First-principles data

| Compound | Case | Functional | Remark | Energy barrier measured from the path's initial state [eV] |
|---|---|---|---|---|
| H-Ge(111) surface with each top Ge atom singly terminated | etch step (*Ge)SiI3 + H(g) → *Ge• + SiHI3(g) (H• breaking the last Si-Ge back bond, from the Si side), computational cell spanning 1.25 nm² in the surface plane | r2SCAN+rVV10 | this method missed its lab check on barriers; a lower path may exist; a state is metallic, and so sensitive to the k-mesh; any barrier to the etchant's arrival is left out; for an etchant aimed at that atom, though a free one may go elsewhere; semilocal DFT tends to lower or remove radicals' barriers | 0.07 |